r²SCAN gives Pt$_{2}$Zn(103) surface [I4/mmm, tetragonal] a specific surface energy of 1.54 J/m^2.
r²SCAN, against HSE06's band edges gives $\mathrm{N_{O}}$ in RbTl$_{3}$V$_{2}$O$_{7}$ [P$\bar{3}$m1, trigonal] a deepest defect energy level (above the VBM or below the CBM, whichever is closer) of 0.75 eV and a dopant acceptor level above the VBM of 0.75 eV.
DD-RSH-CAM with spin-orbit coupling predicts that K$_{9}$Hg$_{5}$TlTe$_{5}$ [I$\bar{4}$, tetragonal] has a calculated band gap of 1.88 eV.
r²SCAN predicts that La2FeO4 [I4/mmm] has an incompressibility of 135 GPa.
r²SCAN+rVV10 predicts that Cd2In2Te5 [C2] has an incompressibility of 29 GPa.
r²SCAN gives Rb$_{7}$TlCrMo$_{7}$Sb$_{8}$O$_{48}$(201) surface [Cm, monoclinic] (no spin) (remark: may be polar) a specific surface energy of 0.70 J/m^2.
r²SCAN gives Zr$_{4}$Fe$_{6}$RuAl [P$\bar{3}$m1, trigonal] a shear modulus G of 73 GPa and an elastic modulus of 187 GPa.
r²SCAN gives spinel magnesium gallate(100) surface [Fd$\bar{3}$m, cubic] a specific surface energy of 1.29 J/m^2.
r²SCAN predicts that Hf$_{2}$B$_{2}$O$_{7}$ [Pnma, orthorhombic] has a shear modulus G of 130 GPa and an elastic modulus of 324 GPa.
r²SCAN predicts that Nd$_{2}$Os$_{3}$B$_{5}$ [C2, monoclinic] (remark: 4f moments left out) has a net magnetization of 0.00 μ_B/atom.
HSE predicts that Ca5V3O13 [P63/m] has a V/N of 14.0 Å^3/atom.
vdW-DF-cx gives Rb2Sr8Te9 [R-3m] a formation enthalpy of -1.61 eV atom⁻¹.